{"compound": "hydroxylated monoclinic HfO2(-111), with 2.3 terminal OH and 2.3 bridging OH per nm²", "system": "surface Hf atom (bonded to 7 O; 1.5 Å below the adsorbate-free surface's top heavy atom) beside reacted Ta(NtBu)(NEt2)3 (turned into C16H40N4Ta (with H from the slab, on O)), coverage 0.57 per nm²", "method": "PBEsol ΔSCF on r2SCAN+rVV10 geometries", "remark": "its lab check passed, but had no case like this; its calibration, in a metal, may not carry over; other products may be lower; less sure for a transition metal in a compound", "core-level Hf 4f7/2 binding energy (from the vacuum level of the adsorbate-free surface, calibrated to one measured line) [eV]": 20.76}